DFT results

VSiF7 in No. 71 by r2SCAN+U+rVV10 -> formation energy from the elements -3.10 eV atom⁻¹
Cu2SrBa3Se4 in No. 121 by r²SCAN -> largest atomic magnetic moment 0.05 Bohr magnetons, μ_0M 0.01 T, absolute DOS spin polarization at E_F 74 %
Sn2Nb2O5 in P-1 by r2SCAN+rVV10 -> V/N 15.9 Å3/atom
AlCo2Si2 in No. 164 by r²SCAN -> shear modulus G 113 GPa, tensile modulus 285 GPa
Al9Fe6Ge in No. 99 by GGA-PBEsol -> calculated bandgap energy 0.00 eV
NiFe3 (21-30) in No. 194 by r²SCAN -> workfunction 4.08 eV
Ca3La12Ni5N15 in P2 by r²SCAN (remark: the magnetic order is undecided) -> magnetic moment per atom 0.09 Bohr magnetons per atom
TiPb3O4 in No. 26 by r2SCAN+U+rVV10 -> formation energy from the elements -1.82 eV atom⁻¹
Li3MoN3 in Cc by r2SCANh -> magnetic moment per atom 0.00 Bohr magnetons per atom
RuSr3O5 in No. 15 by HSE -> calculated bandgap energy 1.91 eV
Bi3InMnSc in No. 156 by r2SCAN+rVV10 -> mass density 8.60 g cm⁻³, energy relative to competing phases 36 meV atom⁻¹, cohesive energy of the solid 3.28 eV atom⁻¹, electronic DOS g(E_F) 0.34 per eV per atom
InBi3Te6 in No. 156, without spin polarization by r2SCAN+rVV10 -> formation energy from the elements -0.29 eV atom⁻¹
ZnTi3V2N6 in Pc by r²SCAN -> largest atomic magnetic moment 1.38 Bohr magnetons, μ_0M 0.00 T, ferromagnetic stabilization energy relative to the lowest competing magnetic order -201 meV per magnetic atom
Co8Cu9Se16 in No. 121 by r²SCAN -> K_0 40 GPa
GeBN2Cl in No. 1 by r2SCAN+rVV10 -> formation energy from the elements -0.90 eV atom⁻¹
CaBaGeTe4 in No. 82 by r2SCAN+rVV10 -> calculated bandgap energy 0.79 eV